1. W3MoS2Se6 (Cm), neutral interstitial selenium, 24-atom simulation cell: r²SCAN+D3(BJ) (remark: doubtful: the cells may differ in a second way, such as a distortion that only some of them made, so their differences needn't come from the stated change) calculated widest DOS gap near the Fermi level E_F 0.627 eV, calculated highest occupied to lowest unoccupied eigenvalue gap 0.627 eV
2. Mo4S5Se2Te (Pm), two-dimensional structure, 3L: HSE06+D3 average nearest-neighbor distance ⟨d_NN⟩ 2.423 Å, geometric thickness (center to center of the outermost atoms) 16.88 Å, average interlayer spacing 6.611 Å
3. Cs3TcO4 (I-42m): SG4 (remark: doubtful) hole effective mass (harmonic mean over directions) 3.804 m_0
4. NaCuBrI (P3m1), (11-20) slab, 6.5 Å slab: HISS calculated VBM–CBM gap 4.5 eV
5. SrSnO3 (R-3c): HISS calculated VBM–CBM gap 4.6 eV [experimental value: SrSnO3 (orthorhombic perovskite, Pnma): band gap 4.27 eV (indirect)]
6. BaZn2Al (R3m), (11-20) slab, 4.3 Å slab: HSE06 (remark: doubtful) density of states within about 0.2 eV of the Fermi energy 0.512 states/eV per atom
7. 2H-Ag, niobium at a substitutional site, 1 of 36 replaced: HSE06 (remark: doubtful) density of states within about 0.4 eV of the Fermi energy 0.320 states/eV per atom
8. BaInTeO6 (P312), neutral interstitial indium, 27-atom supercell, elemental reference states: PBEsol defect formation energy -6.1 eV
9. Ba2Ga3Si (P-6m2), (11-20) slab, 4.3 Å slab: HSE06 calculated VBM–CBM gap 0.0 eV
10. LaCrFeP2 (I-4m2): HSE03 density of states within about 0.4 eV of the Fermi energy 0.342 states/eV per atom, spin polarisation in the vicinity of the Fermi level 8.60 %, largest atomic spin magnetic moment 2.194 μB
11. MgIn2HfO6 (R3), neutral indium vacancy (site 1 of 2), 40-atom supercell, elemental reference states: PBEsol defect formation energy 8.1 eV
12. KBaCoH6 (F-43m), neutral K vacancy, 36-atom cell: PBEsol cell spin magnetic moment 1 μB, largest atomic spin magnetic moment 0.234 μB
13. NbRhAu (I4mm): WC calculated VBM–CBM gap 0.0 eV
14. SrAgAl2Si (Imm2), (100) surface, 4.2 Å film: HSE06 calculated VBM–CBM gap 0.0 eV
15. Hf3TiSe4Te4 (P3m1), bismuth dopant on a selenium site (site 3 of 4), 1 of 12 replaced: rVV10 substitution energy 2.6 eV
16. Zr7TiN8 (P4/mmm), neutral zirconium vacancy (site 1 of 3), 32-atom simulation cell: r²SCAN+SOC density of states within about 0.4 eV of the Fermi energy 0.342 states/eV per atom